Q: What does RPA@r2SCAN give for VRe [P21/m]?
A: The relative total energy (Imma phase taken as zero) is 41.04 meV atom⁻¹.